Simulation summary

According to HSE06, chalcopyrite silver gallium sulfide in I-42d, No. 122 has an effective mass of electrons of 0.19 m0.